Simulation summary

* the gas-phase dissociation GeBr2I → GeBrI + Br: ωB97M-V//ωB97X-D3(BJ) (remark: not checked against measurements) bond strength (BDE, 0 K) 1.48 eV